## interstitial carbon close to the interface of SiO₂ with the (11̄00) face of 4H-SiC, d = 0.6 Å from interface 2 (a-SiO₂ side), C_1O_1 neighbour shell at q = +2, C_1Si_2 at q = -2
HSE06 results
remark: one site in one model; one charge is only metastable; not converged with the cell's size; this method missed its lab check; includes rebonding
ε_vert(-2 → -1) − E_VBM of 4H-SiC: 1.90 eV
relaxation energy after the vertical transition from charge -2 to -1: 1.48 eV
mass-weighted distortion ΔQ (-1/-2): 6.2 amu^½ Å

## interstitial carbon close to the interface of Al₂O₃ with the (0001) face of 4H-SiC, Al₂O₃/4H-SiC(0001̄) C-face interface 2, 4.0 Å into the amorphous Al₂O₃, neighbours 1 Al, 2 O at q = +2 and 5 Al at q = -4
HSE06 results
remark: one site in one model; a metastable level; the glass itself may hold the carrier; includes a wider rearrangement of the stack; not converged with the cell's size; its depth differs with its charge; this method missed its lab check; includes rebonding
ε_vert(-1 → 0) − E_VBM of 4H-SiC: 0.35 eV
relaxation energy after the vertical transition from charge -1 to 0: 2.75 eV
mass-weighted distortion ΔQ (0/-1): 24.8 amu^½ Å